Calculations on an O atom (bonded to 2 Ga and 1 Zn; 2.84 Å from the defect) at interstitial H (charge -1; as H on metal; nearest metals Ga at 1.7 Å, Ga at 2.0 Å, Zn at 2.9 Å, Ga at 2.9 Å and Ga at 3.4 Å) in amorphous InGaZnO4 of low density (5.53 g/cm³) with LAK on r²SCAN geometries (remark: such values missed their lab check; a learned potential made the glass; usually not the lowest form at this charge; includes a lasting rearrangement of the glass) yield an oxygen-17 quadrupolar coupling C_Q of 5.40 MHz.